Q: What does HSE06 hybrid DFT give for the Ta-Mn-Rh compound Ta3MnRh4 (No. 139)?
A: The theoretical bandgap energy is 0.00 eV.